## C<sub>3</sub>Nb<sub>3</sub>Ta<sub>2</sub>Ti (space group R3)
HSE12 results
average volume per atom: 13.6 Å^3/atom

## La2SeSCl2 (space group Pmn21)
HSE06 hybrid DFT results
average volume per atom: 24.5 Å^3/atom

## ordered Hf<sub>0.5</sub>Ti<sub>0.5</sub>Ir<sub>2</sub>Zn (space group P4/mmm)
DFT (PBEsol) results
average volume per atom: 14.5 Å^3/atom

## ordered LiMg<sub>0.75</sub>Zn<sub>0.25</sub>As (space group P-43m)
PET-MAD-S 1.6 (machine-learned potential) results
average volume per atom: 18.9 Å^3/atom

## Cd3Hg2S5 (space group R3m), -3% uniaxial strain along [0001]
HSE06 hybrid DFT results
average volume per atom: 25.4 Å^3/atom

## CoGe (space group Pnma)
DFT (PBEsol) results
average volume per atom: 12.7 Å^3/atom

## InSe<sub>2</sub>V (space group P-6m2)
MACE-MPA-0 (machine-learned potential) results
average volume per atom: 22.7 Å^3/atom

## GaGeV<sub>4</sub> (space group P4/mmm), (001) biaxial strain, ε = -2%
AM05 results
average volume per atom: 13.0 Å^3/atom